{"compound": "Ba2Pd4AuBi3", "space_group": "P-4m2", "method": "DFT-PBEsol", "DOS near E_F (about ±0.2 eV) [states/eV per atom]": 0.480}
{"compound": "NiAu2Sn4", "space_group": "R-3m", "method": "DFT-PBEsol", "mean atomic volume [A^3/atom]": 21.6}
{"compound": "ordered Cu2GeSe0.5S0.5Te2", "space_group": "Cm", "method": "PET-OMAD-S (machine-learned potential)", "mean atomic volume [A^3/atom]": 24.0}
{"compound": "LaCoNb2O7Cl", "space_group": "P4/mmm", "method": "r²SCAN-L", "total magnetic moment per atom [μB per atom]": 0.25}
{"compound": "GeSc4Se7", "space_group": "P-3m1", "system": "+1.5% uniaxial strain parallel to [11-20]", "method": "DFT-r2SCAN", "calculated E_g^dir [eV]": 1.602}
{"compound": "C4H7N3Te2", "space_group": "P21/c", "method": "HSE06+D3", "remark": "doubtful: the cells may differ in a second way, such as a distortion that only some of them made, so their differences needn't come from the stated change", "mean atomic volume [A^3/atom]": 13.5}
{"compound": "Cs3Fe2NiF9", "space_group": "C2", "method": "PBE+U", "enthalpy of formation [eV/atom]": -2.74}
{"compound": "KGdSSe", "space_group": "R3m", "method": "DFT-r2SCAN", "remark": "without LO-TO splitting", "ω_max(Γ) [cm⁻¹]": 239}
{"compound": "Hf2CN4", "space_group": "P-3m1", "system": "biaxial ε_∥ = +3%, (0001) plane", "method": "PET-OMat-S+D3(BJ) (machine-learned potential)", "energy difference ΔE with respect to the unstrained lattice [meV/atom]": 21.71, "mean in-plane normal stress in the tension-positive convention [GPa]": 8.935}
{"compound": "PdSn3", "space_group": "Pmmn", "system": "biaxial ε_∥ = -1%, (001) plane", "method": "MACE-MPA-0 (machine-learned potential)", "energy difference ΔE with respect to the unstrained lattice [meV/atom]": 0.935, "mean in-plane normal stress in the tension-positive convention [GPa]": -0.635}
{"compound": "CaLu2TiP4", "space_group": "P2/m", "method": "MACE-MPA-0 (machine-learned potential)", "mean atomic volume [A^3/atom]": 20.1}
{"compound": "InSe", "system": "ultrathin sheet", "method": "vdW-DF-C09", "electron effective mass m* [m0]": 0.18}
{"compound": "MnPt3Ni4", "space_group": "P4/mmm", "method": "DFT-r2SCAN", "remark": "not the ground state; doubtful", "Voigt–Reuss–Hill shear modulus [GPa]": 87.20, "Young's modulus E in the Hill approximation [GPa]": 229.6, "elastic stiffness coefficient c11 [GPa]": 355.9, "elastic stiffness coefficient c12 [GPa]": 110.3, "elastic stiffness coefficient c13 [GPa]": 180.9, "elastic stiffness coefficient c33 [GPa]": 234.4}
{"compound": "Na2MgGeS4", "space_group": "I-42m", "method": "DFT-HSE06", "calculated E_g^dir [eV]": 3.790, "hole effective mass (harmonic mean over directions) [m0]": 1.011}
{"compound": "ordered Hg0.5Mg0.5Se0.5Te0.5", "space_group": "R3m", "method": "PET-OMat-S (machine-learned potential)", "Voigt–Reuss–Hill shear modulus [GPa]": 12.31, "Young's modulus E in the Hill approximation [GPa]": 33.23, "elastic stiffness coefficient c11 [GPa]": 56.70, "elastic stiffness coefficient c12 [GPa]": 28.94, "elastic stiffness coefficient c13 [GPa]": 24.33, "elastic stiffness coefficient c33 [GPa]": 64.33}
{"compound": "AuAg2SnBi", "space_group": "P3m1", "system": "lattice fixed to that of AuIn2SnBi", "method": "DFT-r2SCAN", "DOS near E_F (about ±0.2 eV) [states/eV per atom]": 0.437}
{"compound": "ScSb", "space_group": "P4/mmm", "method": "DFT-PBEsol", "remark": "without LO-TO splitting", "ω_max(Γ) [cm⁻¹]": 194}
{"compound": "MgPd3Cu2", "space_group": "P-3m1", "method": "DFT-PBEsol", "enthalpy of formation [eV/atom]": -0.36}
{"compound": "CdPtF6", "space_group": "P-31c", "method": "DFT-HSE06", "electron effective mass m* [m0]": 1.41}
{"compound": "BaRh3Zn2", "space_group": "P6/mmm", "system": "biaxial ε_∥ = -2.4%, (0001) plane", "method": "DFT-HSE06", "energy difference ΔE with respect to the unstrained lattice [meV/atom]": 12.98, "mean in-plane normal stress in the tension-positive convention [GPa]": -4.977}
{"compound": "Ti4Nb5", "space_group": "P-3m1", "method": "DFT-r2SCAN", "mass density [g cm⁻³]": 6.916, "average nearest-neighbour interatomic distance [angstrom]": 2.782, "a-axis length [angstrom]": 4.629, "length of lattice vector c [angstrom]": 8.488, "average nearest-neighbor distance at the 8-coordinate Ti site [angstrom]": 2.845}
{"compound": "Hf5Fe4Ge", "space_group": "P4/mmm", "method": "DFT-r2SCAN", "remark": "doubtful: the cells may be in different spin or electronic states, so their differences needn't come from the stated change", "enthalpy of formation [eV/atom]": -0.13}
{"compound": "ZrAu3", "space_group": "Pmmn", "system": "biaxial ε_∥ = -1.5%, (010) plane", "method": "DFT-HSE06", "calculated band-gap energy [eV]": 0.00}
{"compound": "ordered HgTl2Se0.5S0.5", "space_group": "P2/m", "method": "PBEsol+D3", "remark": "doubtful: it includes the strain energy of another functional's geometry", "enthalpy of formation [eV/atom]": -0.20}
{"compound": "Ta8CoPd3", "space_group": "P4/mmm", "method": "MACE-MPA-0 (machine-learned potential)", "enthalpy of formation [eV/atom]": -0.17}
{"compound": "Hf2Ni2AlAs", "space_group": "I-42d", "method": "GW (G0W0 from HSE06)", "calculated band-gap energy [eV]": 1.09}
{"compound": "Mo2SSe3", "space_group": "P3m1", "system": "+1.5% biaxial strain in the (0001) plane", "method": "rev-vdW-DF2", "mean atomic volume [A^3/atom]": 20.3}
{"compound": "C7H3IN4", "space_group": "P2_1", "system": "under an applied pressure of 3 GPa", "method": "r²SCAN+D3(BJ)", "calculated band-gap energy [eV]": 2.44}
{"compound": "In4PbGe3Te4", "space_group": "Pm", "method": "r²SCAN+D3(BJ)", "a-axis length [angstrom]": 7.439, "cell parameter along the b axis [angstrom]": 4.283, "length of lattice vector c [angstrom]": 12.61, "mass density [g cm⁻³]": 5.882, "average nearest-neighbour interatomic distance [angstrom]": 2.685, "β (conventional cell) [degrees]": 101.4}
{"compound": "CsNa2VO4", "space_group": "I-42m", "method": "PET-MAD-S 1.6 (machine-learned potential)", "incompressibility [GPa]": 46}
{"compound": "BiInO3", "space_group": "Pnma", "method": "DFT-PBEsol", "incompressibility [GPa]": 147}
{"compound": "TaMo6Cr", "space_group": "Cmmm", "method": "vdW-DF2", "DOS near E_F (about ±0.2 eV) [states/eV per atom]": 0.673}